Simulation summary

According to r2SCAN+rVV10, a shorted thin-film capacitor of wurtzite-structured GaN(0001) with Ti-terminated TiN(111) as top and bottom electrodes (8 cation planes thick, rock-salt TiN strained to fit the film, abrupt single-domain model, at the interface that the polarization points away from) (remark: not checked against measurements; the electrode is strained by up to 6.6%) has an areal density of N(film)–Ti(electrode) contacts of 11.4 per nm², a closest N(film)···Ti(electrode) contact of 2.01 Å, an average N(film)–Ti(electrode) contact distance of 2.01 Å, an areal density of Ga(film)–Ti(electrode) contacts of 34.2 per nm², a closest Ga(film)···Ti(electrode) contact of 3.21 Å and an average Ga(film)–Ti(electrode) contact distance of 3.22 Å. At the PW6B95-D3(BJ)//ωB97X-D3(BJ) level, the reactant complex of the gas-phase reaction Al(CH3CH(CH3)O)(CH3)2 + SiH3OH → Al(OSiH3)(CH3)2 + CH3CH(CH3)OH (singlet; second reactant: a molecular model of a lone silanol, in its smallest model; surface modeled: silica) (remark: not checked against measurements) shows a relative enthalpy ΔH at 298 K (isolated reactants taken as zero) of -71.5 kJ mol⁻¹. According to binary-encounter-Bethe (BEB) theory on Hartree-Fock orbitals with an ωB97M-V threshold, gaseous In(NCO) (name: (isocyanato)indium) (remark: not checked against measurements) has a Maxwellian electron-impact ionization rate coefficient at T$_{e}$ = 2 eV of 2.5e-16 m³/s, a Maxwellian electron-impact ionization rate coefficient at T$_{e}$ = 3 eV of 1.9e-15 m³/s, a Maxwellian electron-impact ionization rate coefficient at T$_{e}$ = 5 eV of 1.1e-14 m³/s and a Maxwellian electron-impact ionization rate coefficient at T$_{e}$ = 10 eV of 5.5e-14 m³/s. At the rev-vdW-DF2 level, an ordered monolayer of the amine C10H6F17N (R-NH2 → RNH2*, R = 1H,1H,2H,2H-perfluorodecyl) on bare monoclinic HfO$_{2}$(001) substrate (grafting density 2.53 molecules/nm², 2 per simulation cell) (remark: this kind of calculation missed its lab check; such changes were mostly too negative; includes a rearrangement of the surface) shows a work function shift ΔΦ on coating (vacuum-level step, excluding band bending) of -0.76 eV.